Q: What does rSCAN give for Sn₅Ge₂Pb₃ in R3m (remark: doubtful)?
A: The DOS within ~0.2 eV of E_F is 0.218 states/eV per atom.

Q: What does HSE06 give for NbV₅ in Cmmm (-1.5% biaxial strain parallel to (001))?
A: The DOS within ~0.2 eV of E_F is 1.189 states/eV per atom, the E_strained − E_unstrained is 5.319 meV/atom and the mean biaxial stress (tension positive) is -4.213 GPa.